Simulation summary

calcium indium oxide (CaIn2O4) (Pnma); HSE06; electronic permittivity 3.96; refractive index 1.99; birefringence 0.047; reflectance below the gap 0.110; electronic polarisability 10.4 Å³ per formula unit
kyanite (Al2SiO5) (P-1); r2SCAN; electronic permittivity 2.92; ionic permittivity 5.15; refractive index 1.71; birefringence 0.014; reflectance below the gap 0.069; electronic polarisability 6.85 Å³ per formula unit; vs expt.: refractive index = 1.722 (kyanite, triclinic, at 589 nm, single value for biaxial crystal), size of the birefringence = 0.016 (kyanite, single crystal, at 589 nm, maximum birefringence)
silver zirconium vanadium oxide (AgZrVO5) (C2/c); HSE06; electronic permittivity 4.14; refractive index 2.03; birefringence 0.083; reflectance below the gap 0.116; electronic polarisability 14.1 Å³ per formula unit
TiO(SO4) (C2/c); r2SCAN (remark: has imaginary modes); electronic permittivity 3.92; refractive index 1.98; birefringence 0.278; reflectance below the gap 0.108; electronic polarisability 9.90 Å³ per formula unit; highest polar longitudinal frequency 1326 cm-1
cobalt gallium chromium sulfide (CoGaCr4S8) (F-43m); r2SCAN and PBEsol+U; electronic permittivity 12.6; ionic permittivity 2.66; refractive index 3.55; birefringence 0.000; reflectance below the gap 0.314; electronic polarisability 46.6 Å³ per formula unit
barium copper platinum oxide (Ba3CuPtO6) (C2/c); HSE06; electronic permittivity 4.48; refractive index 2.12; birefringence 0.175; reflectance below the gap 0.128; electronic polarisability 22.1 Å³ per formula unit
hafnium tin molybdenum oxide (HfSnMoO6) (P4_2nm); HSE06; electronic permittivity 4.77; refractive index 2.18; birefringence 0.115; reflectance below the gap 0.138; electronic polarisability 14.5 Å³ per formula unit
Ag3NbSe2S2 (Cmm2); r2SCAN and r2SCAN+rVV10; electronic permittivity 5.19; ionic permittivity 0.37; refractive index 2.28; birefringence 0.027; reflectance below the gap 0.152; electronic polarisability 30.8 Å³ per formula unit
lead zirconium titanium oxide (Pb5Zr4TiO15) (Cm); r2SCAN; electronic permittivity 5.54; ionic permittivity 43.1; refractive index 2.35; birefringence 0.086; reflectance below the gap 0.163; electronic polarisability 51.7 Å³ per formula unit
Cu2FeSiS4 (Pmn2_1); HSE06; electronic permittivity 6.49; refractive index 2.55; birefringence 0.091; reflectance below the gap 0.190; electronic polarisability 22.1 Å³ per formula unit
Zn2GeO4 (P4_122); HSE06; electronic permittivity 3.69; refractive index 1.92; birefringence 0.001; reflectance below the gap 0.099; electronic polarisability 8.21 Å³ per formula unit; vs expt.: Zn2GeO4 (hexagonal, R-3): refractive index = 1.802 (at 589 nm, along c)
hexagonal PuH3 (P6_3/mmc); HSE06; electronic permittivity 7.37; refractive index 2.71; birefringence 0.139; reflectance below the gap 0.213; electronic polarisability 6.64 Å³ per formula unit
mixed-valence perovskite CsAuCl3; HSE06; electronic permittivity 6.91; refractive index 2.63; birefringence 1.136; reflectance below the gap 0.201; electronic polarisability 23.0 Å³ per formula unit
Sr6N2Te3 (R-3c); HSE06; electronic permittivity 5.61; refractive index 2.37; birefringence 0.041; reflectance below the gap 0.165; electronic polarisability 46.1 Å³ per formula unit
apatite-type Ba5Os3O15Cl; r2SCAN and HSE06; electronic permittivity 3.59; ionic permittivity 6.94; refractive index 1.89; birefringence 0.056; reflectance below the gap 0.096; electronic polarisability 45.1 Å³ per formula unit
MgZn2(AsO4)2 (P21/c); r2SCAN; electronic permittivity 2.96; ionic permittivity 4.51; refractive index 1.72; birefringence 0.055; reflectance below the gap 0.070; electronic polarisability 16.2 Å³ per formula unit
NaAlP2S6 (Fdd2); HSE06; electronic permittivity 4.12; refractive index 2.03; birefringence 0.290; reflectance below the gap 0.116; electronic polarisability 28.7 Å³ per formula unit
copper nickel oxide (CuNiO2) (C2/m); HSE06; electronic permittivity 5.46; refractive index 2.34; birefringence 0.351; reflectance below the gap 0.160; electronic polarisability 5.49 Å³ per formula unit
zinc-blende GeSi (F-43m); HSE06; electronic permittivity 12.3; refractive index 3.51; birefringence 0.000; reflectance below the gap 0.310; electronic polarisability 8.05 Å³ per formula unit
GeSe2 (Ibam); HSE06; electronic permittivity 5.50; refractive index 2.34; birefringence 0.570; reflectance below the gap 0.162; electronic polarisability 12.5 Å³ per formula unit; vs expt.: GeSe2 (phase not stated): refractive index = 2.65 (at 589 nm, least principal value)
calcium niobium vanadium oxide (Ca2NbVO6) (P2_1/c); r2SCAN+U and HSE06; electronic permittivity 4.79; ionic permittivity 21.9; refractive index 2.19; birefringence 0.032; reflectance below the gap 0.139; electronic polarisability 15.5 Å³ per formula unit
nabimusaite (KCa12Si4O18(SO4)2F); r2SCAN; electronic permittivity 2.83; ionic permittivity 6.11; refractive index 1.68; birefringence 0.018; reflectance below the gap 0.065; electronic polarisability 55.1 Å³ per formula unit
BaB2S3O13 (Pnma); HSE06; electronic permittivity 2.44; refractive index 1.56; birefringence 0.027; reflectance below the gap 0.048; electronic polarisability 18.6 Å³ per formula unit
indium gallium oxide (In3GaO6) (Ia-3); HSE06; electronic permittivity 4.02; refractive index 2.00; birefringence 0.000; reflectance below the gap 0.112; electronic polarisability 14.7 Å³ per formula unit